crystal & case & method & remark & activation enthalpy ΔH‡ at 298 K for the triplet pathway from isolated reactants [kJ mol⁻¹] \\
\hline
gas-phase reaction Cu(acac)2 + Cl → Cu(CH₃C(O)CHC(CH₂)O)(acac) + HCl & acac: acetylacetonate & PW6B95-D3(BJ)//ωB97X-D3(BJ) & the same calculation in ωB97M-V missed its lab check on activation energies & -26.7 \\